Calculated properties

Within r²SCAN, a (100)-oriented surface of Hf4PdCu [Cmmm, orthorhombic] is found to have a γ_surf of 2.00 J m-2.
Within r²SCAN+rVV10, a (001)-oriented surface of Y2SiTe [I41/amd, tetragonal] is found to have a γ_surf of 0.83 J m-2.